DFT results

amorphous SiO2 with 4.1 OH per nm², reaction [C2H3O2]* + CoCp(CO)2 → [C2H3O2]Co(C5H5)(CO)* + CO (CoCp(CO)2 = dicarbonyl(cyclopentadienyl)cobalt) at a full inhibitor layer of acetic acid (bound by AcOH + OH* → C2H3O2* + H2O; 3.4 per nm²), less one molecule per cell,, 1.45 nm² cell, gas at 10 Pa by transition-state theory on optB88-vdW//r²SCAN+rVV10 (remark: not checked against measurements; a structure isn't fully relaxed; an unconfirmed saddle; one patch of a glass that a learned potential made; the slab has a lower form; with estimated vibrations) -> log10(net TOF / s⁻¹) at 150 °C, without competing reactions -13.1, log10(net TOF / s⁻¹) at 250 °C, without competing reactions -10.6, log10(net TOF / s⁻¹) at 350 °C, without competing reactions -9.0
amorphous HfO2 with 6.7 OH per nm², reaction C8H11O3Si* + H2O → C8H12O3Si + OH* at a full inhibitor layer of trimethoxy(phenyl)silane (bound by SiPh(OMe)3 + H* → SiC8H11O2* + CH4O; 2.5 per nm²), 1.19 nm² cell, gas at 10 Pa by transition-state theory on HSE06-D3(BJ)//r²SCAN+rVV10 (remark: r2SCAN+rVV10 missed its lab check on layers' densities and losses; a higher saddle may lie on the way; an unconfirmed saddle; one patch of a glass that a learned potential made; the loss may only thin the layer; with estimated vibrations) -> log10(net TOF / s⁻¹) at 150 °C, without competing reactions -5.4, log10(net TOF / s⁻¹) at 250 °C, without competing reactions -4.2, log10(net TOF / s⁻¹) at 350 °C, without competing reactions -3.4, log10(net TOF / s⁻¹) at 450 °C, without competing reactions -2.7
bare Ru(0001), reaction HfI4 → HfI3* + I* at a full inhibitor layer of bis(dimethylamino)dimethylsilane (bound by SiMe2(NMe2)2 → SiC6H17N2* + ½ H2; 1.9 per nm²), less one molecule per cell,, 1.57 nm² cell, gas at 10 Pa by transition-state theory on r²SCAN+rVV10 (remark: not checked against measurements; from a constrained structure, not a true saddle; no saddle was found; the product can fall back, so it assumes a further step that takes 1 s; with estimated vibrations) -> log10(net TOF / s⁻¹) at 150 °C, without competing reactions 2.3, log10(net TOF / s⁻¹) at 250 °C, without competing reactions 2.0, log10(net TOF / s⁻¹) at 350 °C, without competing reactions 1.8
clean W(110), reaction HfCp(NMe2)3 → C11H22HfN3* + H* (by C-H scission; HfCp(NMe2)3 = (cyclopentadienyl)tris(dimethylamido)hafnium) at a full inhibitor layer of butanethiol (bound by BuSH → C4H9S* + ½ H2; 6.1 per nm²), less one molecule per cell,, supercell area 1.48 nm², p_gas = 10 Pa by transition-state theory on rev-vdW-DF2//r²SCAN+rVV10 (remark: not checked against measurements; from a constrained structure, not a true saddle; the final products' energy is unknown; the reference layer relaxed to a lower form; with estimated vibrations) -> log10(net TOF / s⁻¹) at 150 °C, without competing reactions -63.8, log10(net TOF / s⁻¹) at 250 °C, without competing reactions -53.0, log10(net TOF / s⁻¹) at 350 °C, without competing reactions -45.6
bare Cu(111), reaction Co(CO)3(NO) → Co(CO)2(NO)* + CO* at a full inhibitor layer of aniline (bound by aniline → C6H6N* + ½ H2; 5.4 per nm²), less one molecule per cell,, 1.48 nm² cell, gas at 10 Pa by transition-state theory on optB88-vdW//r²SCAN+rVV10 (remark: not checked against measurements; the product can fall back, so it assumes a further step that takes 1 s; the top may be a constrained point on the way into the layer; with estimated vibrations) -> log10(net TOF / s⁻¹) at 150 °C, without competing reactions -28.3, log10(net TOF / s⁻¹) at 250 °C, without competing reactions -25.4, log10(net TOF / s⁻¹) at 350 °C, without competing reactions -23.4
bare (100) face of TiN, reaction ZrCl4 → ZrCl3* + Cl* at a full inhibitor layer of aniline (bound by aniline → C6H6N* + ½ H2; 4.5 per nm²), supercell area 1.78 nm², p_gas = 10 Pa by transition-state theory on optB88-vdW//r²SCAN+rVV10 (remark: not checked against measurements; from a constrained structure, not a true saddle; other bonds change too; the inhibitors move aside, over an unknown barrier; the product can fall back, so it assumes a further step that takes 1 s; the top may be a constrained point on the way into the layer; with estimated vibrations) -> log10(net TOF / s⁻¹) at 150 °C, without competing reactions -15.8, log10(net TOF / s⁻¹) at 250 °C, without competing reactions -15.0, log10(net TOF / s⁻¹) at 350 °C, without competing reactions -14.7
amorphous Si3N4 with 4.3 F and 4.3 NH per nm², reaction N-H* + Hf(OtBu)4 → N-Hf(OtBu)3* + tBuOH (Hf(OtBu)4 = tetrakis(tert-butoxo)hafnium), 1.16 nm² cell, gas at 10 Pa by transition-state theory on HSE06-D3(BJ)//r²SCAN+rVV10 (remark: r2SCAN+rVV10 missed its lab check on sticking probabilities; crowded by its periodic images; its edge-sharing tetrahedra may be unusually reactive; one patch of a glass that a learned potential made; the slab has a lower form) -> log10(net TOF / s⁻¹) at 150 °C, without competing reactions 2.3, log10(net TOF / s⁻¹) at 250 °C, without competing reactions 0.8, log10(net TOF / s⁻¹) at 350 °C, without competing reactions -0.2, log10(net TOF / s⁻¹) at 450 °C, without competing reactions -0.9